Simulation summary

We ran r2SCAN on F diffusion along the Σ13 symmetric tilt grain boundary of bcc W with boundary plane (510) and tilt axis [001] (remark: this method missed its lab check) and found that its F_i migration barrier, [001] direction is 0.72 eV and its F_i migration barrier, [1-50] direction is 3.71 eV.